Computed values

Calculations on interstitial P in Ni3Al [Pm-3m] (under 1 bar each of PH3 and H2, if no compound forms) with RPBE on rescaled r²SCAN geometries (remark: not checked against measurements; run without spin, though r2SCAN would give the crystal moments; beyond the dilute limit, so only a formal value) yield a log10 of the equilibrium concentration of dissolved P in atoms per host atom at 800 °C of -1.7.
With DFT-r2SCAN, we obtain for the phosphorus interstitial (P_i) in intermetallic Ru2Al3 [I4/mmm] (under 1 bar of P2, if no compound forms) (remark: not checked against measurements) a log10 of the equilibrium concentration of dissolved P in atoms per host atom at 100 °C of -28.3, a log10 of the equilibrium concentration of dissolved P in atoms per host atom at 400 °C of -18.1 and a log10 of the equilibrium concentration of dissolved P in atoms per host atom at 800 °C of -13.3.
With r²SCAN+rVV10 on rescaled r²SCAN geometries, we obtain for the phosphorus interstitial (P_i) in tungsten carbide [P-6m2] (P takes a site of C and pushes that atom out, under 1 bar of P2, if no compound forms) (remark: not checked against measurements; the small cell strains the interstitial, raising its energy) a log10 of the equilibrium concentration of dissolved P in atoms per host atom at 100 °C of -71.7, a log10 of the equilibrium concentration of dissolved P in atoms per host atom at 400 °C of -41.8 and a log10 of the equilibrium concentration of dissolved P in atoms per host atom at 800 °C of -27.9.
Calculations on P trapped at a vacancy in Ta [Im-3m] (vacancies in equilibrium, under 1 bar each of PH3 and H2, if no compound forms) with DFT-r2SCAN (remark: not checked against measurements; beyond the dilute limit, so only a formal value) yield a log10 of the equilibrium concentration of dissolved P in atoms per host atom at 100 °C of 10.6, a log10 of the equilibrium concentration of dissolved P in atoms per host atom at 400 °C of 6.7 and a log10 of the equilibrium concentration of dissolved P in atoms per host atom at 800 °C of 5.0.